First-principles data

Crystal  System  Theory  Remark  Result
F/SiO₂(0001) (α-quartz, F coverage 9.7 nm⁻²)  etch step (*O)SiF3 + ClF3(g) → *OClF2 + SiF4(g) (ClF3 breaking the last Si-O back bond; once the site has reacted with 1 HF), 1.44 nm² supercell  r2SCAN+rVV10  the saddle covers only a later part of the step  Si-F distance at the transition state (a bond that the reaction forms) 1.64 Å; O-Cl distance at the transition state (a bond that the reaction forms) 2.04 Å; fluorine–chlorine separation in the transition state for the bond that breaks 2.29 Å; silicon–oxygen separation in the transition state for the bond that breaks 2.21 Å
Si(111), with one H on each top Si atom  etch step (*Si)3Si(OCH3) + HF(g) → (*Si)2SiF(OCH3) + *SiH (HF breaking the Si-Si back bond), 1.15 nm² cell  r2SCAN+rVV10  -  Si-F distance at the transition state (a bond that the reaction forms) 1.98 Å; Si-H distance at the transition state (a bond that the reaction forms) 1.71 Å; fluorine–hydrogen separation in the transition state for the bond that breaks 1.24 Å; TS bond distance of the Si–Si bond cleaved in the reaction 2.72 Å; lower bound on the imaginary frequency of the transition state 877 cm-1